LiPd (P-6m2, no. 187) ((11-20) top surface, current along [0001], single crystal with fully diffuse surfaces) was studied in r²SCAN + a Boltzmann size-effect model (remark: not checked against measurements; its bulk resistivity comes from a calculation that missed its lab check), where its thin-film resistivity at 295 K (5 nm thick) equals 43.3 μΩ cm, its thin-film resistivity at 295 K (10 nm thick) equals 27.3 μΩ cm and its thin-film resistivity at 295 K (20 nm thick) equals 18.4 μΩ cm. Within r²SCAN + a Boltzmann size-effect model, LaOs2Si2 (I4/mmm, no. 139) (averaged over orientations, single crystal with fully diffuse surfaces) (remark: not checked against measurements; its bulk resistivity comes from a calculation that missed its lab check) is found to have a thin-film resistivity at 295 K (5 nm thick) of 40.4 μΩ cm, a thin-film resistivity at 295 K (10 nm thick) of 31.1 μΩ cm, a thin-film resistivity at 295 K (20 nm thick) of 26.1 μΩ cm and a thin-film resistivity at 295 K (50 nm thick) of 23.3 μΩ cm. Al2Ti (Cmmm, no. 65) ((001) top surface, current along [100], single crystal with fully diffuse surfaces, with the a axis shorter than b) was studied in r²SCAN + a Boltzmann size-effect model (remark: not checked against measurements; its bulk resistivity comes from a calculation that missed its lab check), where its thin-film resistivity at 295 K (5 nm thick) equals 20.9 μΩ cm, its thin-film resistivity at 295 K (10 nm thick) equals 16.6 μΩ cm and its thin-film resistivity at 295 K (20 nm thick) equals 14.2 μΩ cm. Within r²SCAN+SOC + a Boltzmann size-effect model, Heusler ScCu2In (Fm-3m, no. 225) (averaged over orientations, single crystal with fully diffuse surfaces) (remark: not checked against measurements; its bulk resistivity comes from a calculation that missed its lab check) is found to have a thin-film resistivity at 295 K (5 nm thick) of 27.9 μΩ cm, a thin-film resistivity at 295 K (10 nm thick) of 21.1 μΩ cm, a thin-film resistivity at 295 K (20 nm thick) of 17.5 μΩ cm and a thin-film resistivity at 295 K (50 nm thick) of 15.4 μΩ cm. Within r²SCAN + a Boltzmann size-effect model, Ni2B (I4/mcm, no. 140) ((101) top surface, current in that plane and perpendicular to [11-1], single crystal with fully diffuse surfaces) (remark: not checked against measurements; its bulk resistivity comes from a calculation that missed its lab check) is found to have a thin-film resistivity at 295 K (5 nm thick) of 16.8 μΩ cm, a thin-film resistivity at 295 K (10 nm thick) of 13.0 μΩ cm and a thin-film resistivity at 295 K (20 nm thick) of 11.0 μΩ cm. Within RPBE + a Boltzmann size-effect model, V2GaC (P6_3/mmc, no. 194) (averaged over orientations, single crystal with fully diffuse surfaces) (remark: not checked against measurements; its bulk resistivity comes from a calculation that missed its lab check) is found to have a thin-film resistivity at 295 K (5 nm thick) of 36.8 μΩ cm, a thin-film resistivity at 295 K (10 nm thick) of 30.1 μΩ cm, a thin-film resistivity at 295 K (20 nm thick) of 26.7 μΩ cm and a thin-film resistivity at 295 K (50 nm thick) of 24.9 μΩ cm. Within PBEsol + a Boltzmann size-effect model, Cd3In (Pm-3m, no. 221) ((110) top surface, current along [001], single crystal with fully diffuse surfaces) (remark: not checked against measurements; its bulk resistivity comes from a calculation that missed its lab check; the lattice has imaginary phonons at 295 K in one or more functionals) is found to have a thin-film resistivity at 295 K (5 nm thick) of 16.0 μΩ cm, a thin-film resistivity at 295 K (10 nm thick) of 12.0 μΩ cm and a thin-film resistivity at 295 K (20 nm thick) of 9.87 μΩ cm. Within PBEsol + a Boltzmann size-effect model, LaPd2Si2 (I4/mmm) (averaged over orientations, single crystal with fully diffuse surfaces) (remark: not checked against measurements; its bulk resistivity comes from a calculation that missed its lab check) is found to have a thin-film resistivity at 295 K (5 nm thick) of 35.1 μΩ cm, a thin-film resistivity at 295 K (10 nm thick) of 28.4 μΩ cm, a thin-film resistivity at 295 K (20 nm thick) of 24.8 μΩ cm and a thin-film resistivity at 295 K (50 nm thick) of 22.7 μΩ cm. Within RPBE + a Boltzmann size-effect model, full-Heusler LiIrGa2 (averaged over orientations, single crystal with fully diffuse surfaces) (remark: not checked against measurements; its bulk resistivity comes from a calculation that missed its lab check) is found to have a thin-film resistivity at 295 K (5 nm thick) of 28.1 μΩ cm, a thin-film resistivity at 295 K (10 nm thick) of 23.9 μΩ cm, a thin-film resistivity at 295 K (20 nm thick) of 21.9 μΩ cm and a thin-film resistivity at 295 K (50 nm thick) of 20.7 μΩ cm. Al2NiSc (Cmcm, no. 63) ((110) top surface, current along [1-10], single crystal with fully diffuse surfaces) was studied in r²SCAN + a Boltzmann size-effect model (remark: not checked against measurements; its bulk resistivity comes from a calculation that missed its lab check), where its thin-film resistivity at 295 K (5 nm thick) equals 37.7 μΩ cm, its thin-film resistivity at 295 K (10 nm thick) equals 28.7 μΩ cm and its thin-film resistivity at 295 K (20 nm thick) equals 24.0 μΩ cm. Within r²SCAN+SOC + a Boltzmann size-effect model, ZrNi2Al5 (I4/mmm) (averaged over orientations, single crystal with fully diffuse surfaces) (remark: not checked against measurements; its bulk resistivity comes from a calculation that missed its lab check) is found to have a thin-film resistivity at 295 K (5 nm thick) of 37.1 μΩ cm, a thin-film resistivity at 295 K (10 nm thick) of 27.1 μΩ cm, a thin-film resistivity at 295 K (20 nm thick) of 21.6 μΩ cm and a thin-film resistivity at 295 K (50 nm thick) of 18.2 μΩ cm. Ta3AlC2 (P6_3/mmc, no. 194) ((10-11) top surface, current in that plane and perpendicular to [-12-10], single crystal with fully diffuse surfaces) was studied in r²SCAN + a Boltzmann size-effect model (remark: not checked against measurements; its bulk resistivity comes from a calculation that missed its lab check), where its thin-film resistivity at 295 K (5 nm thick) equals 115 μΩ cm, its thin-film resistivity at 295 K (10 nm thick) equals 78.3 μΩ cm and its thin-film resistivity at 295 K (20 nm thick) equals 57.5 μΩ cm. Within r²SCAN + a Boltzmann size-effect model, V2B3 (Cmcm, no. 63) ((111) top surface, current along [10-1], single crystal with fully diffuse surfaces) (remark: not checked against measurements; its bulk resistivity comes from a calculation that missed its lab check) is found to have a thin-film resistivity at 295 K (5 nm thick) of 18.5 μΩ cm, a thin-film resistivity at 295 K (10 nm thick) of 15.1 μΩ cm and a thin-film resistivity at 295 K (20 nm thick) of 13.3 μΩ cm. Ni3Sn (Pmmn, no. 59) (averaged over orientations, single crystal with fully diffuse surfaces, with the a axis shorter than b) was studied in r²SCAN + a Boltzmann size-effect model (remark: not checked against measurements; its bulk resistivity comes from a calculation that missed its lab check), where its thin-film resistivity at 295 K (5 nm thick) equals 17.8 μΩ cm, its thin-film resistivity at 295 K (10 nm thick) equals 13.0 μΩ cm, its thin-film resistivity at 295 K (20 nm thick) equals 10.4 μΩ cm and its thin-film resistivity at 295 K (50 nm thick) equals 8.85 μΩ cm. B2 LiAg ((111) top surface, current along [10-1], single crystal with fully diffuse surfaces) was studied in r²SCAN + a Boltzmann size-effect model (remark: not checked against measurements; its bulk resistivity comes from a calculation that missed its lab check), where its thin-film resistivity at 295 K (5 nm thick) equals 20.9 μΩ cm, its thin-film resistivity at 295 K (10 nm thick) equals 14.2 μΩ cm and its thin-film resistivity at 295 K (20 nm thick) equals 10.7 μΩ cm. V3PN (Cmcm) (averaged over orientations, single crystal with fully diffuse surfaces) was studied in PBEsol + a Boltzmann size-effect model (remark: not checked against measurements; its bulk resistivity comes from a calculation that missed its lab check; the mean free path is too short for Boltzmann transport to be reliable), where its thin-film resistivity at 295 K (5 nm thick) equals 93.7 μΩ cm, its thin-film resistivity at 295 K (10 nm thick) equals 87.7 μΩ cm, its thin-film resistivity at 295 K (20 nm thick) equals 84.9 μΩ cm and its thin-film resistivity at 295 K (50 nm thick) equals 83.3 μΩ cm. Within r²SCAN + a Boltzmann size-effect model, ThCr2Si2-type ScCo2Si2 ((110) top surface, current in that plane and perpendicular to [1-10], single crystal with fully diffuse surfaces) (remark: not checked against measurements; its bulk resistivity comes from a calculation that missed its lab check) is found to have a thin-film resistivity at 295 K (5 nm thick) of 16.1 μΩ cm, a thin-film resistivity at 295 K (10 nm thick) of 12.8 μΩ cm and a thin-film resistivity at 295 K (20 nm thick) of 10.9 μΩ cm. AuCu3-type LaSn3 ((001) top surface, current in that plane and perpendicular to [100], single crystal with fully diffuse surfaces) was studied in r²SCAN + a Boltzmann size-effect model (remark: not checked against measurements; its bulk resistivity comes from a calculation that missed its lab check; the lattice has imaginary phonons at 295 K in one or more functionals), where its thin-film resistivity at 295 K (5 nm thick) equals 37.0 μΩ cm, its thin-film resistivity at 295 K (10 nm thick) equals 31.7 μΩ cm and its thin-film resistivity at 295 K (20 nm thick) equals 29.1 μΩ cm. tr6-CaSi2 (averaged over orientations, single crystal with fully diffuse surfaces) was studied in PBEsol + a Boltzmann size-effect model (remark: not checked against measurements; its bulk resistivity comes from a calculation that missed its lab check), where its thin-film resistivity at 295 K (5 nm thick) equals 64.7 μΩ cm, its thin-film resistivity at 295 K (10 nm thick) equals 44.7 μΩ cm, its thin-film resistivity at 295 K (20 nm thick) equals 33.7 μΩ cm and its thin-film resistivity at 295 K (50 nm thick) equals 26.9 μΩ cm. YNi2Ge2 (I4/mmm) (averaged over orientations, single crystal with fully diffuse surfaces) was studied in RPBE + a Boltzmann size-effect model (remark: not checked against measurements; its bulk resistivity comes from a calculation that missed its lab check), where its thin-film resistivity at 295 K (5 nm thick) equals 39.8 μΩ cm, its thin-film resistivity at 295 K (10 nm thick) equals 33.3 μΩ cm, its thin-film resistivity at 295 K (20 nm thick) equals 30.0 μΩ cm and its thin-film resistivity at 295 K (50 nm thick) equals 28.1 μΩ cm. Within r²SCAN + a Boltzmann size-effect model, CaAg (Cmcm) ((010) top surface, current in that plane and perpendicular to [100], single crystal with fully diffuse surfaces) (remark: not checked against measurements; its bulk resistivity comes from a calculation that missed its lab check) is found to have a thin-film resistivity at 295 K (5 nm thick) of 15.9 μΩ cm, a thin-film resistivity at 295 K (10 nm thick) of 12.1 μΩ cm and a thin-film resistivity at 295 K (20 nm thick) of 9.94 μΩ cm. Within r²SCAN + a Boltzmann size-effect model, half-Heusler NiZnSb ((110) top surface, current in that plane and perpendicular to [1-10], single crystal with fully diffuse surfaces) (remark: not checked against measurements; its bulk resistivity comes from a calculation that missed its lab check) is found to have a thin-film resistivity at 295 K (5 nm thick) of 14.8 μΩ cm, a thin-film resistivity at 295 K (10 nm thick) of 11.5 μΩ cm and a thin-film resistivity at 295 K (20 nm thick) of 9.69 μΩ cm. C15 ZrMo2 ((111) top surface, current in that plane and perpendicular to [10-1], single crystal with fully diffuse surfaces) was studied in r²SCAN + a Boltzmann size-effect model (remark: not checked against measurements; its bulk resistivity comes from a calculation that missed its lab check), where its thin-film resistivity at 295 K (5 nm thick) equals 22.4 μΩ cm, its thin-film resistivity at 295 K (10 nm thick) equals 17.9 μΩ cm and its thin-film resistivity at 295 K (20 nm thick) equals 15.4 μΩ cm. Within r²SCAN+SOC + a Boltzmann size-effect model, LiAg2Al (Fm-3m, no. 225) (averaged over orientations, single crystal with fully diffuse surfaces) (remark: not checked against measurements; its bulk resistivity comes from a calculation that missed its lab check) is found to have a thin-film resistivity at 295 K (5 nm thick) of 12.7 μΩ cm, a thin-film resistivity at 295 K (10 nm thick) of 8.96 μΩ cm, a thin-film resistivity at 295 K (20 nm thick) of 6.90 μΩ cm and a thin-film resistivity at 295 K (50 nm thick) of 5.59 μΩ cm. Within r²SCAN + a Boltzmann size-effect model, rock-salt ZrN (Fm-3m) ((110) top surface, current in that plane and perpendicular to [1-10], single crystal with fully diffuse surfaces) (remark: not checked against measurements; its bulk resistivity comes from a calculation that missed its lab check; the phonons aren't converged) is found to have a thin-film resistivity at 295 K (5 nm thick) of 19.7 μΩ cm, a thin-film resistivity at 295 K (10 nm thick) of 16.8 μΩ cm and a thin-film resistivity at 295 K (20 nm thick) of 15.4 μΩ cm. Zr4Al3 (P6/mmm, no. 191) ((11-20) top surface, current in that plane and perpendicular to [0001], single crystal with fully diffuse surfaces) was studied in r²SCAN + a Boltzmann size-effect model (remark: not checked against measurements; its bulk resistivity comes from a calculation that missed its lab check), where its thin-film resistivity at 295 K (5 nm thick) equals 50.7 μΩ cm, its thin-film resistivity at 295 K (10 nm thick) equals 40.7 μΩ cm and its thin-film resistivity at 295 K (20 nm thick) equals 35.2 μΩ cm. Within RPBE + a Boltzmann size-effect model, ScGe2 (Cmcm, no. 63) (averaged over orientations, single crystal with fully diffuse surfaces) (remark: not checked against measurements; its bulk resistivity comes from a calculation that missed its lab check) is found to have a thin-film resistivity at 295 K (5 nm thick) of 35.1 μΩ cm, a thin-film resistivity at 295 K (10 nm thick) of 28.1 μΩ cm, a thin-film resistivity at 295 K (20 nm thick) of 24.6 μΩ cm and a thin-film resistivity at 295 K (50 nm thick) of 22.6 μΩ cm. Ni2ScAl (Fm-3m) ((111) top surface, current along [10-1], single crystal with fully diffuse surfaces) was studied in r²SCAN + a Boltzmann size-effect model (remark: not checked against measurements; its bulk resistivity comes from a calculation that missed its lab check), where its thin-film resistivity at 295 K (5 nm thick) equals 28.2 μΩ cm, its thin-film resistivity at 295 K (10 nm thick) equals 20.4 μΩ cm and its thin-film resistivity at 295 K (20 nm thick) equals 16.7 μΩ cm. Li2MgIn (Fm-3m, no. 225) ((001) top surface, current in that plane and perpendicular to [110], single crystal with fully diffuse surfaces) was studied in r²SCAN + a Boltzmann size-effect model (remark: not checked against measurements; its bulk resistivity comes from a calculation that missed its lab check), where its thin-film resistivity at 295 K (5 nm thick) equals 17.3 μΩ cm, its thin-film resistivity at 295 K (10 nm thick) equals 13.4 μΩ cm and its thin-film resistivity at 295 K (20 nm thick) equals 11.1 μΩ cm. Ni5Al3 (Cmmm, no. 65) ((111) top surface, current in that plane and perpendicular to [1-10], single crystal with fully diffuse surfaces, with the a axis shorter than b) was studied in r²SCAN + a Boltzmann size-effect model (remark: not checked against measurements; its bulk resistivity comes from a calculation that missed its lab check), where its thin-film resistivity at 295 K (5 nm thick) equals 25.8 μΩ cm, its thin-film resistivity at 295 K (10 nm thick) equals 19.7 μΩ cm and its thin-film resistivity at 295 K (20 nm thick) equals 16.3 μΩ cm. Within r²SCAN + a Boltzmann size-effect model, YRu2Si2 (I4/mmm, no. 139) ((110) top surface, current along [1-11], single crystal with fully diffuse surfaces) (remark: not checked against measurements; its bulk resistivity comes from a calculation that missed its lab check) is found to have a thin-film resistivity at 295 K (5 nm thick) of 22.2 μΩ cm, a thin-film resistivity at 295 K (10 nm thick) of 17.6 μΩ cm and a thin-film resistivity at 295 K (20 nm thick) of 15.2 μΩ cm. Within r²SCAN + a Boltzmann size-effect model, beta′-AuZn ((001) top surface, current along [100], single crystal with fully diffuse surfaces) (remark: not checked against measurements; its bulk resistivity comes from a calculation that missed its lab check; the phonons aren't converged; the lattice has imaginary phonons at 295 K in one or more functionals) is found to have a thin-film resistivity at 295 K (5 nm thick) of 21.1 μΩ cm, a thin-film resistivity at 295 K (10 nm thick) of 15.9 μΩ cm and a thin-film resistivity at 295 K (20 nm thick) of 13.1 μΩ cm.